DFT results

Task: estimate the DFT-r2SCAN result for 193Ir Mössbauer spectroscopy of Y<sub>2</sub>Ni<sub>3</sub>IrGe<sub>4</sub> [P-4m2].
Answer: quadrupolar splitting for Ir -1.27 mm/s, V<sub>zz</sub>(Ir) -8.21 ×10²¹ V/m² and asymmetry parameter η of the Ir EFG tensor 0.00